{"compound": "SiO2(101) (α-cristobalite, 4.9 single silanols/nm²)", "system": "reaction Ta-O-H* + SiCl4 → Ta-O-SiCl3* + HCl (next cycle's ligand exchange; following O-H* + TaCl5 → O-TaCl4* + HCl and then O-TaCl4* + H2O → O-TaCl3(OH)* + HCl and then O-TaCl3(OH)* + H2O → O-TaCl2(OH)2* + HCl and then O-TaCl2(OH)2* + H2O → O-TaCl(OH)3* + HCl and then O-TaCl(OH)3* + H2O → O-Ta(OH)4* + HCl; the grafted Ta is bonded to one O and one OH of the surface), periodic cell with a 1.63 nm² cross section", "method": "r²SCAN+rVV10", "energy of the slab's highest occupied state with respect to vacuum prior to reaction [eV]": -7.53, "slab LUMO energy relative to vacuum before the reaction step [eV]": -1.79, "E_HOMO − E_vac of the slab after the reaction step with any gaseous product removed [eV]": -8.04, "lowest unoccupied energy level of the product slab with respect to vacuum, without any gaseous by-product [eV]": -2.56}
{"compound": "(111)-oriented germanium in which every top surface atom carries one H atom", "system": "etch step (*Ge)Ge(OH)3 + H2O(g) → *GeH + Ge(OH)4(g) (H2O breaking the last Ge-Ge back bond; once the site has reacted with 2 H2O), periodic slab with a lateral area of 1.25 nm²", "method": "r²SCAN+rVV10", "remark": "its k-points omit Γ, so the gap may be too wide", "energy of the highest occupied state of the initial slab, referenced to vacuum [eV]": -4.72, "lowest unoccupied level of the slab relative to the vacuum level before reaction [eV]": -3.22}
{"compound": "Si(110), with one H on each top Si atom", "system": "etch step (*Si)(*SiH)2SiH + H2O2(g) → (*SiH)2SiH(OH) + *Si(OH) (H2O2 breaking the Si-Si back bond), 1.25 nm² cell", "method": "r²SCAN+rVV10", "remark": "its k-points omit Γ, so the gap may be too wide", "energy of the highest occupied state of the initial slab, referenced to vacuum [eV]": -5.31, "lowest unoccupied level of the slab relative to the vacuum level before reaction [eV]": -3.23, "E_HOMO − E_vac of the slab (after the step, any gaseous product desorbed) [eV]": -5.06, "vacuum-aligned lowest unoccupied level of the product slab, free of gaseous products [eV]": -2.96}
{"compound": "β-Si3N4(10-10) slab capped with 4.5 NH2/nm² and 4.5 NH/nm²", "system": "etch step (*N)SiF3 + HF(g) → *NH + SiF4(g) (HF breaking the last Si-N back bond; once the site has reacted with 2 HF; the site also has a dative bond to *NH2), periodic slab with a lateral area of 1.32 nm²", "method": "r²SCAN+rVV10", "energy of the highest occupied state of the initial slab, referenced to vacuum [eV]": -4.98, "lowest unoccupied level of the slab relative to the vacuum level before reaction [eV]": -0.89, "dipole change Δμ per cell along the outward surface normal (TS minus starting surface) [e Å]": -0.22}